DFT results

Calculations on F$_\text{C}$ in dizirconium carbide (C2/m, No. 12) (on 1 of 12 sublattice sites) with SevenNet-l3i5 (machine-learned potential) yield an energy of substitution of -1.41 eV.

Calculations on Ag$_\text{Bi}$ in Pt$_5$GaBi (P4/mmm, No. 123) (on 1 of 4 sublattice sites) with r2SCAN+SOC (remark: doubtful: it includes the strain energy of another functional's geometry) yield an energy of substitution of 0.64 eV.

With DFT-PBEsol, we obtain for As$_\text{S}$ in K$_2$Li$_2$SSe (P4mm, No. 99) (on 1 of 4 sublattice sites) an energy of substitution of 3.12 eV.

Calculations on Se substituting for Te in SnTe2 (Pa-3) (1 in 16) with DFT-PBEsol yield an energy of substitution of -0.36 eV.

With DFT-r2SCAN, we obtain for Hf$_\text{Nb}$ in TiTaNbMo$_6$ (Fmm2, No. 42) (on 1 of 4 sublattice sites) an energy of substitution of 0.51 eV.

With DFT-HSE06, we obtain for Hf substituting for Ti in Ti2Si3C5 (I-4m2) (1 in 10) (remark: doubtful: the cell isn't fully relaxed) an energy of substitution of 0.37 eV.

Calculations on Hg$_\text{Al}$ in Mg$_4$AlSn (P4/mmm, No. 123) (on 1 of 4 sublattice sites) with DFT-PBEsol yield an energy of substitution of -1.05 eV.

Calculations on Cl$_\text{Br}$ in Cs$_2$HfBrI$_5$ (I4mm, No. 107) (on 1 of 4 sublattice sites) with DFT-r2SCAN yield an energy of substitution of -0.41 eV.

Calculations on Hg$_\text{Ga}$ in BaSr$_2$Ga$_2$Al$_3$ (P6$_3$/mmc, No. 194) (on 1 of 8 sublattice sites) with BEEF-vdW (remark: doubtful: it includes the strain energy of another functional's geometry) yield an energy of substitution of 0.40 eV.

With r2SCAN+D3(BJ), we obtain for S$_\text{N}$ (site 2 of 5) in Ga$_2$Al$_4$N$_5$As (Cm, No. 8) (on 1 of 10 sublattice sites) an energy of substitution of 1.22 eV.

Calculations on Ag$_\text{Zn}$ (next to 1 Al, 8 Au and 5 Zn) in Au$_5$Zn$_4$Al (P4/mmm, No. 123) (on 1 of 16 sublattice sites) with DFT-PBEsol yield an energy of substitution of 0.13 eV.

Calculations on Au$_\text{Rh}$ (site 1 of 3) in La$_2$Rh$_4$Ge$_3$Si (P$\bar{4}$m2, No. 115) (on 1 of 16 sublattice sites) with PET-MAD-S 1.6 (machine-learned potential) yield an energy of substitution of 1.09 eV.

With DFT-PBEsol, we obtain for As$_\text{Al}$ in Nb$_3$Al$_2$C (P4$_1$32, No. 213) (on 1 of 8 sublattice sites) (remark: doubtful) an energy of substitution of 0.57 eV.

Calculations on Sb substituting for Se (next to 2 Ba, 1 Ca and 3 Sr) in BaSr2CaSe4 (P2/m) (1 in 16) with DFT-r2SCAN yield an energy of substitution of 3.64 eV.

With DFT-HSE06, we obtain for Cl$_\text{Te}$ in MgPd$_7$As$_2$Te$_2$ (I4/mmm, No. 139) (on 1 of 4 sublattice sites) (remark: doubtful: it includes the strain energy of another functional's geometry) an energy of substitution of 0.58 eV.

With PET-MAD-S 1.6 (machine-learned potential), we obtain for Br substituting for Te (site 2 of 2) in Sc4GeTe3 (Cmmm) (1 in 12) an energy of substitution of 0.43 eV.

With HSE06+D3(BJ), we obtain for Cu$_\text{Pb}$ in BaPb$_2$C$_2$O$_6$F$_2$ (R$\bar{3}$m, No. 166) (on 1 of 8 sublattice sites) (remark: doubtful: it includes the strain energy of another functional's geometry) an energy of substitution of 2.65 eV.

With DFT-PBEsol, we obtain for Zn$_\text{Ga}$ in Ga$_2$SiS (I$\bar{4}$2d, No. 122) (on 1 of 20 sublattice sites) an energy of substitution of 0.76 eV.

Calculations on Ba$_\text{Sr}$ in Sr$_2$H$_3$NO$_6$ (P$\bar{6}$2m, No. 189) (on 1 of 4 sublattice sites) with r2SCAN+D4 yield an energy of substitution of 0.31 eV.

With DFT-HSE06, we obtain for substitutional vanadium on the Hf site in Hf$_2$CSn (R$\bar{3}$m, No. 166) (on 1 of 14 sublattice sites) an energy of substitution of 1.30 eV.

With r2SCAN+SOC, we obtain for Pt$_\text{Pd}$ (12-fold site) in La$_3$Pd$_5$Si (C2/m, No. 12) (on 1 of 20 sublattice sites) an energy of substitution of -0.48 eV.

With PET-OMat-S (machine-learned potential), we obtain for Fe substituting for In in wurtzite InN (P63mc) (1 in 18) an energy of substitution of 1.22 eV.

With DFT-HSE06, we obtain for S$_\text{Ni}$ (site 1 of 2) in BaNi$_4$O$_8$ (R$\bar{3}$m, No. 166) (on 1 of 8 sublattice sites) (remark: doubtful: it includes the strain energy of another functional's geometry) an energy of substitution of -1.38 eV.

Calculations on Zn$_\text{Ni}$ in half-Heusler UNiSn (on 1 of 8 sublattice sites) with DFT (LDA) yield an energy of substitution of 1.23 eV.

With DFT-HSE06, we obtain for N$_\text{C}$ (site 4 of 7) in Hf$_4$Zr$_3$C$_7$ (Cm, No. 8) (on 1 of 21 sublattice sites) (remark: doubtful: it includes the strain energy of another functional's geometry) an energy of substitution of -2.29 eV.

With vdW-DF-cx, we obtain for In$_\text{Cd}$ in K$_2$CaCdSb$_2$ (P$\bar{4}$m2, No. 115) (on 1 of 4 sublattice sites) (remark: doubtful: it includes the strain energy of another functional's geometry) an energy of substitution of 0.51 eV.

With PET-OMat-S (machine-learned potential), we obtain for Nb$_\text{Zr}$ (14-fold site) in ZrCoSi$_2$ (Immm, No. 71) (on 1 of 8 sublattice sites) an energy of substitution of 1.60 eV.

With r2SCAN+rVV10, we obtain for W$_\text{Sr}$ (12-fold site) in Ruddlesden–Popper Sr$_3$Ti$_2$O$_7$ (on 1 of 12 sublattice sites) (remark: doubtful: it includes the strain energy of another functional's geometry) an energy of substitution of 8.95 eV.

Calculations on Cu substituting for Pt in PtB (R-3m) (1 in 14) with r2SCAN+rVV10 yield an energy of substitution of 1.03 eV.

With vdW-DF-cx, we obtain for In substituting for Cr in beta-Cr2N (P-31m) (1 in 18) (remark: doubtful: it includes the strain energy of another functional's geometry) an energy of substitution of 3.30 eV.

With DFT-HSE06, we obtain for Pb$_\text{P}$ in NaInP (C2/m, No. 12) (on 1 of 12 sublattice sites) an energy of substitution of 1.65 eV.

Calculations on Pb$_\text{Sn}$ in Mg$_3$SnSe$_4$ (I$\bar{4}$2m, No. 121) (on 1 of 5 sublattice sites) with AM05 (remark: doubtful: it includes the strain energy of another functional's geometry) yield an energy of substitution of -0.40 eV.